First-principles data

* monoclinic Al2B2N3P(010) slab (Cm), d_slab = 6.7 Å: DFT (r2SCAN) (remark: doubtful: it includes the strain energy of another functional's geometry) surface energy 0.89 J/m²
* calcite-type AlBO3 (R-3c), silicon-on-boron substitution, on 1 of 8 sublattice sites: HSE06@PBE calculated largest spacing between adjacent energy levels near the Fermi level 4.976 eV, calculated HOMO-LUMO gap 2.307 eV, total spin magnetic moment of the cell 1 μB, highest spin moment of any atom 0.324 μB